{"compound": "galena (lead sulfide)", "system": "Pb-site Sb (Sb_Pb)", "method": "r2SCAN+rVV10", "nearest-neighbour distance dNN of Sb (neighbour: S), charge +1 [angstrom]": 2.54, "off-centre displacement of the Sb atom at charge +1 [angstrom]": 0.23}